Calculated properties

r2SCAN+rVV10 predicts that wurtzite AlN co-doped with Zn (12.5% of cation sites) and Ge (12.5% of cation sites) (stress-free, one quasi-random Al36Zn6Ge6N48 cell) has an effective coordination of N atoms of 3.9 and a mean N bond length of 1.896 Å.
r2SCAN+rVV10 predicts that zincblende Ga0.75Sc0.25N with 4.17% Y cation substitution (stress-free, one quasi-random Ga34Sc12Y2N48 cell) has an effective coordination of N atoms of 3.9 and a mean N bond length of 1.990 Å.